{"formula": "rock-salt AlN co-doped with 12.5 at.% Mg and 4.17 at.% Mo (cation basis)", "case": "stress-free, one quasi-random Al40Mg6Mo2N48 cell", "xc": "r²SCAN+rVV10", "ECN(N)": 5.8, "mean bond length of nitrogen atoms [angstrom]": 2.036}